Computed values

Calculations on monoclinic (P21/c) ZrO2 with Nb on 3.12% of the cation sites and N on 1.56% of the anion sites (stress-free, one quasi-random Zr31NbO63N cell) with PBEsol (remark: not checked against measurements) yield an average high-frequency dielectric constant ε∞ of 5.42.

With PBEsol, we obtain for m-Hf0.5Zr0.5O2 (space group P21/c) with substitutional Y at 6.25% and Ce at 3.12% of cation sites plus charge-compensating vacancies at 1.56% of O sites (zero external stress, random alloy modelled by one Zr15Hf14Y2CeO63 SQS) (remark: not checked against measurements) an average high-frequency dielectric constant ε∞ of 5.11.

With HSE06, we obtain for tetragonal (P42/nmc) HfO2 with Al on 12.5% of the cation sites, Ti on 6.25% of the cation sites and compensating vacancies on 3.12% of the O sites (stress-free, one quasi-random Hf26Al4Ti2O62 cell) (remark: not checked against measurements; the tetragonal cell is distorted, and is tetragonal only on average) an average high-frequency dielectric constant ε∞ of 4.28.

Calculations on tetragonal (P42/nmc) HfO2 with Y on 6.25% of the cation sites and compensating vacancies on 1.56% of the O sites (clamped to the polar phase's (111) plane at -1% biaxial strain, in its own lowest orientation, one quasi-random Hf30Y2O63 cell) with r2SCAN+rVV10 (remark: not checked against measurements; the tetragonal cell is distorted, and is tetragonal only on average) yield an average high-frequency dielectric constant ε∞ of 4.69.

Calculations on charge-compensated Sr-doped tetragonal HfO2 (P42/nmc) with Sr on 3.12% of cation sites and vacancies on 1.56% of O sites (coherent with the (111) plane of the polar phase at +1% biaxial strain, in its own most stable orientation, one SQS supercell (Hf31SrO63)) with r2SCAN+rVV10 (remark: not checked against measurements; the tetragonal cell is distorted, and is tetragonal only on average) yield an average high-frequency dielectric constant ε∞ of 4.67.

With r2SCAN+rVV10, we obtain for m-Hf0.5Zr0.5O2 (space group P21/c) with substitutional Al at 6.25% and Ga at 6.25% of cation sites plus charge-compensating vacancies at 3.12% of O sites (zero external stress, random alloy modelled by one Hf14Zr14Al2Ga2O62 SQS) (remark: not checked against measurements) an average high-frequency dielectric constant ε∞ of 4.56.

With r2SCAN, we obtain for monoclinic (P21/c) Hf0.5Zr0.5O2 with N on 1.56% of the anion sites and F on 1.56% of the anion sites (stress-free, one quasi-random Hf16Zr16O62NF cell) (remark: not checked against measurements) an average high-frequency dielectric constant ε∞ of 4.71.

Calculations on polar orthorhombic (Pca21) ZrO2 with Fe on 12.5% of the cation sites and compensating vacancies on 3.12% of the O sites (stress-free, one quasi-random Zr28Fe4O62 cell) with HSE06 (remark: not checked against measurements; the polar phase is strongly distorted) yield an average high-frequency dielectric constant ε∞ of 4.69.

Calculations on polar orthorhombic (Pca21) ZrO2 with Tm on 12.5% of the cation sites and compensating vacancies on 3.12% of the O sites (zero external stress, random alloy modelled by one Zr28Tm4O62 SQS) with HSE06 (remark: not checked against measurements; the polar phase is strongly distorted) yield an average high-frequency dielectric constant ε∞ of 4.54.

With LDA, we obtain for cobalt-doped HfO2, monoclinic P21/c polymorph, 9.38% cation-site substitution, 4.69% of O sites vacant as compensation (zero external stress, random alloy modelled by one Hf29Co3O61 SQS) (remark: not checked against measurements; the gap is narrow, which makes responses unsure) an average high-frequency dielectric constant ε∞ of 5.17.

With PBEsol, we obtain for charge-compensated Ba-doped tetragonal HfO2 (P42/nmc) with Ba on 9.38% of cation sites and vacancies on 4.69% of O sites (zero external stress, random alloy modelled by one Hf29Ba3O61 SQS) (remark: not checked against measurements; the tetragonal cell is distorted, and is tetragonal only on average) an average high-frequency dielectric constant ε∞ of 5.02.

Calculations on charge-compensated Dy-doped tetragonal ZrO2 (P42/nmc) with Dy on 18.8% of cation sites and vacancies on 4.69% of O sites (zero external stress, random alloy modelled by one Zr26Dy6O61 SQS) with HSE06 (remark: not checked against measurements; the tetragonal cell is distorted, and is tetragonal only on average; nearer to cubic than to tetragonal) yield an average high-frequency dielectric constant ε∞ of 4.53.